DFT results

At the DFT (r2SCAN) level, H interstitial defect in a low-density amorphous InGaZnO4 network (4.75 g cm⁻³) (model 3 (168 atoms/cell), Fermi level at EC, reservoir ½H2) (remark: a learned potential made the glass; not checked against measurements) shows a formation energy at the most stable site in charge state +1 of -1.16 eV and a most-stable-site formation energy (charge -1, only hydridic H counted at -1) of 0.32 eV.

At the r2SCAN+rVV10 level, the reaction O-H* + CoCp(CO)2 → O-Co(CO)2* + CpH (CoCp(CO)2 = dicarbonyl(cyclopentadienyl)cobalt) on OH-terminated amorphous SiO2 (4.1 OH nm⁻²) (supercell area of 1.45 nm²) (remark: one patch of a glass that a learned potential made; other bonds change too; the slab has a lower form) shows a product-state length of the newly formed Co–O bond of 1.95 Å.